Calculated properties

DFT (r2SCAN) gives ZrTa2AlC2 [P63mc] a resistivity ρ at 300 K of 30 μΩ-cm.
DFT (r2SCAN) predicts that Na4Be4As3P [I4mm] (remark: doubtful) has an electron band mass of 0.48 m_e.